[r2SCAN+rVV10] WNi3P4 (P6_3/mmc, No. 194): formation energy per atom = -0.47 eV per atom
[r2SCAN] TiGa3Si2 (Cmmm): formation energy per atom = -0.22 eV per atom
[r2SCAN] AlIrO3 (Pc, No. 7): formation energy per atom = -1.99 eV per atom
[r2SCAN] BaWF8 (P2_1/c, No. 14): formation energy per atom = -3.30 eV per atom
[r2SCAN] CuFeVO5 (C2/c, No. 15): formation energy per atom = -1.79 eV per atom
[r2SCAN+rVV10] GeTaWS7 (P1, No. 1): formation energy per atom = -0.70 eV per atom
[r2SCAN] WNi (I4_1/amd, No. 141): formation energy per atom = 0.23 eV per atom
[r2SCAN] Ta2CuB2 (P2/c): formation energy per atom = -0.66 eV per atom
[r2SCAN] HfMoMn4 (F-43m, No. 216): formation energy per atom = -0.01 eV per atom
[r2SCAN] La3Zr5Ta2 (Pm, No. 6): formation energy per atom = 0.04 eV per atom
[r2SCAN] ZrVP (P-62m, No. 189): formation energy per atom = -1.17 eV per atom
[r2SCAN+U] Mn2IrO6 (P-31m, No. 162): formation energy per atom = -1.53 eV per atom
[r2SCAN+U] MnGaO2(BO3) (P2_1/c, No. 14): formation energy per atom = -2.17 eV per atom
[r2SCAN] HfTiMn4 (F-43m), no spin: formation energy per atom = 0.06 eV per atom
[r2SCAN+rVV10] BaSi(PO4)2 (C2/m, No. 12): formation energy per atom = -2.88 eV per atom
[r2SCAN] Mg4Mn3Ga3 (Cmcm): formation energy per atom = -0.17 eV per atom
[r2SCAN+rVV10] LaVS4 (P4/nbm, No. 125): formation energy per atom = -1.41 eV per atom
[r2SCAN] Th2O2S (P-3m1, No. 164): formation energy per atom = -3.24 eV per atom
[r2SCAN] HoMnFeGaC (C2/m, No. 12): formation energy per atom = -0.33 eV per atom
[r2SCAN] NaSr2Mn2As3 (Cmcm, No. 63): formation energy per atom = -0.93 eV per atom
[r2SCAN] La2CuSiN4 (P4mm, No. 99): formation energy per atom = -0.93 eV per atom
[r2SCAN] MoFe4Ir7 (R3m): formation energy per atom = -0.09 eV per atom
[r2SCAN+rVV10] Lu2SnO4 (P212121): formation energy per atom = -3.08 eV per atom
[r2SCAN] Sc2ZrO5 (C2/c, No. 15): formation energy per atom = -3.76 eV per atom